Calculated properties

We ran PBE0 on Ga on Ge's site next to Ga on Ge's site in rutile GeO2 in P42/mnm and found that its pair binding energy (Ga_Ge^{0} + Ga_Ge^{0} -> (Ga_Ge–Ga_Ge)^{0}, positive if bound) is 0.24 eV, its pair binding energy (Ga_Ge^{-} + Ga_Ge^{0} -> (Ga_Ge–Ga_Ge)^{-}, positive if bound) is 0.18 eV and its pair binding energy (Ga_Ge^{-} + Ga_Ge^{-} -> (Ga_Ge–Ga_Ge)^{2-}, positive if bound) is -0.37 eV.
We ran r2SCAN on a self-trapped hole (STH) in LiBeN2H5F4 in Pna21, No. 33 and found that its polaron self-trapping energy is 2.02 eV, its level energy relative to the VBM (E − E_VBM) is 4.92 eV, its structural distortion energy ΔE_dist is 2.90 eV and its activation energy for hopping is 0.89 eV.